First-principles data

ordered Mg$_{0.5}$Cd$_{0.25}$Hg$_{0.25}$Se [Pm, monoclinic], +1% (100) biaxial strain by GGA-PBEsol -> total energy per atom referenced to zero strain 0.995 meV/atom, average in-plane stress (tensile positive) 0.565 GPa
La$_2$Rh$_4$NiPdB$_2$ [I4/mmm, tetragonal], uniaxial strain ε = -3% along [001] by HSE06 -> atomic volume 14.9 Å3/atom